Simulation summary

| crystal | system | functional | remark | result |
|---|---|---|---|---|
| the aqueous cleavage of the Si-H bond of Si(SiH3)3-H (a cluster model of silicon) by water | 6 further explicit waters, in pure water, an alternative to the lowest path found, associative path | ωB97M-V/C-PCM//B3LYP-D4 | this method missed its lab check | free energy of activation ΔG_act (25 °C, max. rise from reactants or any prior minimum) 160.6 kJ/mol |
| wet-etch step in which aqueous OH⁻ breaks the Sc-N bond of the ScN cluster model ScCl2(H2O)-NHSc(OH)2(H2O) | 3 additional explicit water molecules, 1 M etchant, hydrolysis | ωB97M-V/SMD//B3LYP-D4 | this method missed its lab check; the metal has fewer neighbors than in many solids, so may react far more easily than its film; the metal may hold too few waters; ωB97M-V's barriers on metals are below measured ones; forms with a further bridge, which can be much lower, were left out | free energy of activation ΔG_act (25 °C, max. rise from reactants or any prior minimum) 54.0 kJ/mol; base-10 logarithm of the per-bond Eyring rate in s⁻¹ at 25 °C and an etchant concentration of 1 mol L⁻¹ 3.3 |
| rupture of the Si–O linkage of Si(CH2Cl)(CH3)2–OSiH3 by aqueous HF accompanied by H3O⁺, as a cluster model of a silylated oxide or low-k film | 3 more waters included explicitly, 1 mol dm⁻³ etchant with its components already associated, proceeds directly with no adduct | ωB97M-V/SMD//B3LYP-D4 | this method missed its lab check | free energy of activation ΔG_act (25 °C, max. rise from reactants or any prior minimum) 81.6 kJ/mol; log₁₀(k_TST/s⁻¹) per bond (25 °C, [preassociated etchant] = 1 M) -1.5 |
| wet hydrolysis step breaking the Si–C bond of SiF3–C2H5, a low-k film cluster model with or without prior plasma exposure | in neat water with 3 additional explicit waters, associative route | ωB97M-V/SMD//B3LYP-D4 | this method missed its lab check | free energy of activation ΔG_act (25 °C, max. rise from reactants or any prior minimum) 148.3 kJ/mol; log10 of the reaction rate per bond in 1/s from the Eyring equation for pure water at 25 °C -13.2 |
| aqueous cleavage of the Si-O bond of Si(OH)3-OSO2OH (a cluster model of SiO2 in sulfuric acid) by water (helped by NH3) | microsolvated by 3 extra waters, 1 mol/L etchant, associative route | LC-ωPBE-D3(BJ)/SMD//B3LYP-D4 | this method missed its lab check | free energy of activation ΔG_act (25 °C, max. rise from reactants or any prior minimum) 32.6 kJ/mol; base-10 logarithm of the per-bond Eyring rate in s⁻¹ at 25 °C and an etchant concentration of 1 mol L⁻¹ 7.1 |
| aqueous cleavage of the Si-O bond of Si(OH)3-OPO(OH)2 (a cluster model of phosphosilicate glass) by HF2⁻ with NH4⁺ | explicit solvation by 3 extra waters, 1 molar etchant in preassociated form, associative channel | ωB97M-V/C-PCM//B3LYP-D4 | this method missed its lab check | free energy of activation ΔG_act (25 °C, max. rise from reactants or any prior minimum) 35.3 kJ/mol; log₁₀(k_TST/s⁻¹) per bond (25 °C, [preassociated etchant] = 1 M) 6.6 |
| the aqueous cleavage of the Si-Si bond of SiF3-SiH2F (a cluster model of silicon) by HF2⁻ | 3 further explicit waters, etchant at 1 mol/L, associative path | LC-ωPBE-D3(BJ)/SMD//B3LYP-D4 | this method missed its lab check | free energy of activation ΔG_act (25 °C, max. rise from reactants or any prior minimum) 72.1 kJ/mol; base-10 logarithm of the per-bond Eyring rate in s⁻¹ at 25 °C and an etchant concentration of 1 mol L⁻¹ 0.2 |
| aqueous oxidation of the Si-B bond of Si(OH)3-BH3⁻ (a cluster model of boron-doped silicon) by H2O2 | alternative path (not the lowest found) via multi-step oxidation, 3 extra explicit waters, 1 M etchant | LC-ωPBE-D3(BJ)/SMD//B3LYP-D4 | this method missed its lab check | free energy of activation ΔG_act (25 °C, max. rise from reactants or any prior minimum) 170.9 kJ/mol |